[r2SCAN meta-GGA] RbDy2CuS4 (Cmcm): cell volume per atom = 23.3 Å³/atom
[r²SCAN+U] Bi3FeO6 (Cmc21): spacing between the uppermost valence band and the next one of like spin = 0.17 eV
[r2SCAN meta-GGA] K2NaNpO4 (P2/m), 237Np Mössbauer spectrum: Np isomer shift δ (vs. NpAl2) = -32 mm/s
[r2SCAN meta-GGA] YPdGa2Al (I-4m2): reflectance at 450 nm = 45 %, reflectance at 550 nm = 46 %, reflectance at 633 nm = 50 %, reflectance at 650 nm = 51 %
[r2SCAN meta-GGA] ZnAs (P-1): main component V_zz of the EFG tensor at Zn = 9.92 ×10²¹ V/m², quadrupole asymmetry parameter for zinc = 0.14, Zn quadrupolar coupling magnitude = 29.3 MHz, highest pure quadrupole resonance frequency of zinc = 8.75 MHz, main component V_zz of the EFG tensor at As = 22.8 ×10²¹ V/m², quadrupole asymmetry parameter for arsenic = 0.17
[r2SCAN meta-GGA] Sc2TiSnC (P4/mmm): Im ε_inter at ħω = 0.5 eV = 16, Im ε_inter at ħω = 0.75 eV = 15, Im ε_inter at ħω = 1 eV = 13, Im ε_inter at ħω = 1.25 eV = 13, Im ε_inter at ħω = 1.5 eV = 12, Im ε_inter at ħω = 2 eV = 17
[r²SCAN shifted to the HSE06 gap] K4ReO5 (I4): static refractive index n(0) = 1.82, high-frequency relative permittivity = 3.31, real part of the complex refractive index at 589 nm = 2.13, optical birefringence (λ → ∞) = 0.135, birefringence (λ = 589 nm) = 0.432, lowest photon energy with direct absorption coefficient α_dir ≥ 1 μm⁻¹ = 2.17 eV
[r2SCAN meta-GGA] La2SnS5 (Pbam): a-axis hole mass m_h,a = 0.48 m0, m*_h,∥c = 0.60 m0, effective mass of holes in the b direction = 1.9 m0
[HSE06 hybrid DFT] ZnMnGeO4 (Pnma): calculated band-gap energy = 2.80 eV
[r2SCAN meta-GGA] Mn3AlC2 (P63/mmc): incompressibility = 178 GPa
[r²SCAN+U+rVV10] AgFeBr4 (P-42c): spacing between the uppermost valence band and the next one of like spin = 0.01 eV
[r²SCAN+U] SrMo3(BO3)4 (P1): hole effective mass at 2° from [1−10] = 5.8 m0, hole effective mass at 3° from [110] = 29 m0, m_h at 2° to the (001) plane normal = 41 m0
[r2SCAN meta-GGA] Ti2CoRh (P4/mmm): perceptual lightness L* = 73, a* = 3, CIE 1976 b* coordinate = -6, CIELAB chroma = 6
[r2SCAN meta-GGA] Cu2AuAlSe4 (I-42m): Im ε_inter at ħω = 3 eV = 0.75, Im ε_inter at ħω = 5 eV = 10
[HSE06 hybrid DFT] Na2Fe2NpO6 (Cm): maximum magnitude of the atomic-sphere moment μ(Fe) = 3.47 Bohr magnetons, maximum magnitude of the atomic-sphere moment μ(Np) = 1.15 Bohr magnetons, maximum magnitude of the atomic-sphere moment μ(O) = 0.14 Bohr magnetons
[r²SCAN shifted to the HSE06 gap] Cs2Cu(CO3)2 (Fdd2): real part of the refractive index for E ∥ a at 589 nm = 1.60, refractive index along the b axis at 589 nm = 1.77, n (E ∥ c, λ = 589 nm) = 1.64